* Ca2SiO4(001) slab (C2/c, no. 15), 8.9 Å film: HSE06 hybrid DFT VBM depth below vacuum 7.52 eV
* BaPtAuBiSb(010) slab (P21/m, no. 11), 9.6 Å film: v2-sregTM computed energy gap 0.00 eV
* Lu2Cu2In(100) slab (P4/mbm, no. 127), 3.6 Å film: HSE06 hybrid DFT (remark: doubtful: it includes the strain energy of another functional's geometry) surface energy γ 1.32 J/m²
* ZrPt3Se5Te3 (P3m1, no. 156), Br_Se defect (site 5 of 5), 1 in 15: rVV10 mean density of states in a window of roughly ±0.4 eV centred on EF 0.421 states/eV per atom